First-principles data

* Ga4Te3SSe2 (space group P1, #1): GGA-PBEsol mean distance from Te to its 3 nearest neighbours 2.651 Å